With r2SCAN, we obtain for Pd3IrSc2Ge4 in No. 115 a unscreened plasma energy of free electrons of 4.05 eV, a least unscreened plasma energy over polarisations of 3.87 eV, a lowest plasmon of 16.89 eV, a plasmonic quality −ε1/ε2 at 633 nm of 0.10, a sunlight absorbed by an opaque piece of 42 % and a daylight through a 10 nm film of 24 %.
Calculations on Ca2Au4Al3 in Cmce with r2SCAN yield a unscreened plasma energy of free electrons of 4.28 eV, a least unscreened plasma energy over polarisations of 3.84 eV, a lowest plasmon of 9.38 eV, a plasmonic quality −ε1/ε2 at 633 nm of 0.86, a sunlight absorbed by an opaque piece of 27 % and a daylight through a 10 nm film of 26 %.
Calculations on Zn3Cu3Ni5 in No. 1 with r2SCAN yield a unscreened plasma energy of free electrons of 4.54 eV, a least unscreened plasma energy over polarisations of 4.08 eV, a lowest plasmon of 11.20 eV, a plasmonic quality −ε1/ε2 at 633 nm of 0.40, a sunlight absorbed by an opaque piece of 35 % and a daylight through a 10 nm film of 26 %.
Calculations on Ir4Mg8Ca in No. 139 with r2SCAN yield a unscreened plasma energy of free electrons of 3.90 eV, a least unscreened plasma energy over polarisations of 3.47 eV, a lowest plasmon of 11.19 eV, a plasmonic quality −ε1/ε2 at 633 nm of 0.22, a sunlight absorbed by an opaque piece of 42 % and a daylight through a 10 nm film of 36 %.
Calculations on Zn5Au2Pd2 in No. 2 with r2SCAN yield a unscreened plasma energy of free electrons of 6.65 eV, a least unscreened plasma energy over polarisations of 6.40 eV, a plasmonic quality −ε1/ε2 at 633 nm of 1.2, a sunlight absorbed by an opaque piece of 27 %, a daylight through a 10 nm film of 36 % and a width of hyperbolic range of 0.00 eV.
Calculations on Al2La in No. 191 with r2SCAN yield a unscreened plasma energy of free electrons of 3.72 eV, a least unscreened plasma energy over polarisations of 3.04 eV, a lowest plasmon of 12.45 eV, a sunlight absorbed by an opaque piece of 50 %, a daylight through a 10 nm film of 27 % and a width of hyperbolic range of 0.00 eV.
Calculations on GaAu3Sr2Ge4 in No. 115 with r2SCAN yield a unscreened plasma energy of free electrons of 4.23 eV, a least unscreened plasma energy over polarisations of 2.61 eV, a lowest plasmon of 13.01 eV, a sunlight absorbed by an opaque piece of 40 %, a daylight through a 10 nm film of 28 % and a width of hyperbolic range of 0.00 eV.
With r2SCAN, we obtain for Rh2HfP2 in No. 164 a unscreened plasma energy of free electrons of 4.77 eV, a least unscreened plasma energy over polarisations of 4.63 eV, a lowest plasmon of 20.76 eV, a sunlight absorbed by an opaque piece of 46 %, a daylight through a 10 nm film of 32 % and a width of hyperbolic range of 0.00 eV.
Calculations on SnIn3Ag4Ba2 in No. 115 with r2SCAN yield a unscreened plasma energy of free electrons of 4.06 eV, a least unscreened plasma energy over polarisations of 1.81 eV, a lowest plasmon of 9.56 eV, a plasmonic quality −ε1/ε2 at 633 nm of 0.81, a sunlight absorbed by an opaque piece of 34 % and a daylight through a 10 nm film of 35 %.
Calculations on Cu2AgAu2 in P4/mbm with r2SCAN yield a unscreened plasma energy of free electrons of 6.48 eV, a least unscreened plasma energy over polarisations of 5.78 eV, a plasmonic quality −ε1/ε2 at 633 nm of 0.92, a sunlight absorbed by an opaque piece of 27 %, a daylight through a 10 nm film of 34 % and a width of hyperbolic range of 0.00 eV.
Calculations on Ca2Au2Ga in C2/m with r2SCAN yield a unscreened plasma energy of free electrons of 3.42 eV, a least unscreened plasma energy over polarisations of 2.60 eV, a lowest plasmon of 3.85 eV, a width of clear window above plasmon of 0.00 eV, a plasmonic quality −ε1/ε2 at 633 nm of 0.60 and a sunlight absorbed by an opaque piece of 35 %.
With r2SCAN, we obtain for Ga16Ir7Ti6 in No. 225 a unscreened plasma energy of free electrons of 2.33 eV, a plasmonic quality −ε1/ε2 at 633 nm of 0.10, a sunlight absorbed by an opaque piece of 43 %, a daylight through a 10 nm film of 21 % and a mean interband ε2 from 800 to 2500 nm of 32.
Calculations on SnRuSc in No. 63 with r2SCAN yield a unscreened plasma energy of free electrons of 3.92 eV, a least unscreened plasma energy over polarisations of 3.80 eV, a lowest plasmon of 14.61 eV, a sunlight absorbed by an opaque piece of 47 %, a daylight through a 10 nm film of 21 % and a width of hyperbolic range of 0.00 eV.
With r2SCAN, we obtain for Zn11Rh18B8 in No. 127 a unscreened plasma energy of free electrons of 3.48 eV, a least unscreened plasma energy over polarisations of 1.99 eV, a lowest plasmon of 16.29 eV, a plasmonic quality −ε1/ε2 at 633 nm of 0.01, a sunlight absorbed by an opaque piece of 43 % and a daylight through a 10 nm film of 28 %.
With r2SCAN, we obtain for MgSc2C in No. 166 a unscreened plasma energy of free electrons of 2.15 eV, a least unscreened plasma energy over polarisations of 1.38 eV, a lowest plasmon of 12.20 eV, a sunlight absorbed by an opaque piece of 46 %, a daylight through a 10 nm film of 28 % and a width of hyperbolic range of 0.00 eV.
With r2SCAN, we obtain for ZnFe2 in No. 63 a unscreened plasma energy of free electrons of 5.99 eV, a least unscreened plasma energy over polarisations of 5.62 eV, a lowest plasmon of 15.30 eV, a plasmonic quality −ε1/ε2 at 633 nm of 0.24, a sunlight absorbed by an opaque piece of 37 % and a daylight through a 10 nm film of 26 %.
With r2SCAN, we obtain for CaPt3Sn2 in P6/mmm a unscreened plasma energy of free electrons of 5.50 eV, a least unscreened plasma energy over polarisations of 3.67 eV, a lowest plasmon of 14.56 eV, a plasmonic quality −ε1/ε2 at 633 nm of 0.41, a sunlight absorbed by an opaque piece of 41 % and a daylight through a 10 nm film of 34 %.
With r2SCAN, we obtain for Pd3Au4Bi in I4/mmm a unscreened plasma energy of free electrons of 4.80 eV, a least unscreened plasma energy over polarisations of 4.50 eV, a plasmonic quality −ε1/ε2 at 633 nm of 0.46, a sunlight absorbed by an opaque piece of 34 %, a daylight through a 10 nm film of 23 % and a width of hyperbolic range of 0.00 eV.
With r2SCAN, we obtain for CuZrHf in No. 63 a unscreened plasma energy of free electrons of 3.57 eV, a least unscreened plasma energy over polarisations of 3.16 eV, a lowest plasmon of 15.73 eV, a sunlight absorbed by an opaque piece of 41 %, a daylight through a 10 nm film of 21 % and a width of hyperbolic range of 0.00 eV.
Calculations on Ni7Mn in No. 225 with r2SCAN yield a unscreened plasma energy of free electrons of 6.54 eV, a lowest plasmon of 11.69 eV, a plasmonic quality −ε1/ε2 at 633 nm of 0.47, a sunlight absorbed by an opaque piece of 31 %, a daylight through a 10 nm film of 22 % and a mean interband ε2 from 800 to 2500 nm of 30.
With r2SCAN, we obtain for Ta4CP2 in No. 189 a unscreened plasma energy of free electrons of 3.12 eV, a least unscreened plasma energy over polarisations of 2.83 eV, a lowest plasmon of 22.29 eV, a sunlight absorbed by an opaque piece of 42 %, a daylight through a 10 nm film of 20 % and a width of hyperbolic range of 0.00 eV.
With r2SCAN, we obtain for YPtAgAu in F-43m a unscreened plasma energy of free electrons of 5.89 eV, a lowest plasmon of 11.65 eV, an interband onset of 0.31 eV, a plasmonic quality −ε1/ε2 at 633 nm of 1.7, a sunlight absorbed by an opaque piece of 30 % and a daylight through a 10 nm film of 48 %.
Calculations on Al2Ga3Zn3 in No. 2 with r2SCAN yield a unscreened plasma energy of free electrons of 9.41 eV, a least unscreened plasma energy over polarisations of 8.48 eV, a lowest plasmon of 14.02 eV, a plasmonic quality −ε1/ε2 at 633 nm of 1.3, a sunlight absorbed by an opaque piece of 14 % and a daylight through a 10 nm film of 8 %.
With r2SCAN, we obtain for Al4ZnCu3La2 in No. 115 a unscreened plasma energy of free electrons of 4.50 eV, a least unscreened plasma energy over polarisations of 3.58 eV, a lowest plasmon of 13.15 eV, a sunlight absorbed by an opaque piece of 39 %, a daylight through a 10 nm film of 27 % and a width of hyperbolic range of 0.00 eV.
Calculations on ZrCo6Ge6 in P6/mmm with r2SCAN yield a unscreened plasma energy of free electrons of 3.48 eV, a least unscreened plasma energy over polarisations of 2.22 eV, a sunlight absorbed by an opaque piece of 46 %, a daylight through a 10 nm film of 28 % and a mean interband ε2 from 800 to 2500 nm of 32.
With r2SCAN, we obtain for In2PdMg8 in No. 139 a unscreened plasma energy of free electrons of 5.36 eV, a least unscreened plasma energy over polarisations of 4.43 eV, a lowest plasmon of 11.27 eV, a plasmonic quality −ε1/ε2 at 633 nm of 0.93, a sunlight absorbed by an opaque piece of 23 % and a daylight through a 10 nm film of 15 %.
Calculations on Rh2ScCa in No. 123 with r2SCAN yield a unscreened plasma energy of free electrons of 5.82 eV, a least unscreened plasma energy over polarisations of 5.51 eV, a lowest plasmon of 10.62 eV, a plasmonic quality −ε1/ε2 at 633 nm of 0.56, a sunlight absorbed by an opaque piece of 38 % and a daylight through a 10 nm film of 42 %.
With r2SCAN, we obtain for RhNiFe2 in No. 65 a unscreened plasma energy of free electrons of 5.95 eV, a least unscreened plasma energy over polarisations of 5.79 eV, a sunlight absorbed by an opaque piece of 37 %, a daylight through a 10 nm film of 16 %, a width of hyperbolic range of 0.00 eV and a mean interband ε2 from 800 to 2500 nm of 26.
Calculations on MgRu4Sn6 in I-42m with r2SCAN yield a unscreened plasma energy of free electrons of 1.39 eV, a least unscreened plasma energy over polarisations of 1.17 eV, a lowest plasmon of 16.03 eV, a sunlight absorbed by an opaque piece of 55 %, a daylight through a 10 nm film of 31 % and a width of hyperbolic range of 0.00 eV.
Calculations on In7Mg2Sr3 in No. 166 with r2SCAN yield a unscreened plasma energy of free electrons of 4.98 eV, a least unscreened plasma energy over polarisations of 4.03 eV, a lowest plasmon of 10.95 eV, a plasmonic quality −ε1/ε2 at 633 nm of 0.57, a sunlight absorbed by an opaque piece of 29 % and a daylight through a 10 nm film of 22 %.
With r2SCAN, we obtain for Zr2AsPS2 in No. 44 a unscreened plasma energy of free electrons of 1.59 eV, a least unscreened plasma energy over polarisations of 0.76 eV, a lowest plasmon of 20.29 eV, a sunlight absorbed by an opaque piece of 58 %, a daylight through a 10 nm film of 25 % and a width of hyperbolic range of 0.28 eV.
Calculations on Sn3AuPd4Ca2 in No. 115 with r2SCAN yield a unscreened plasma energy of free electrons of 4.79 eV, a least unscreened plasma energy over polarisations of 3.42 eV, a lowest plasmon of 11.13 eV, a plasmonic quality −ε1/ε2 at 633 nm of 1.2, a sunlight absorbed by an opaque piece of 31 % and a daylight through a 10 nm film of 45 %.